{"formula": "a-InGaZnO4", "case": "O atom (neighbours Ga at 1.83 Å (which has 4 O), Zn at 1.98 Å (4 O), Zn at 2.10 Å (4 O), In at 2.23 Å (6 O)), melt-quench model no. 8, without defects, 1 eV smearing, energy calibration from the experimental ZnO peak position", "xc": "r2SCAN with a full core hole", "remark": "not checked against measurements; a learned potential made the glass", "O K-edge XANES peak height (absolute cross section, peak 1 of 3) [Mb]": 0.92, "σ_peak (O K-edge, 2nd of 3 peaks) [Mb]": 1.11, "peak absorption cross section σ_peak at the oxygen K edge (3rd peak out of 3) [Mb]": 0.43}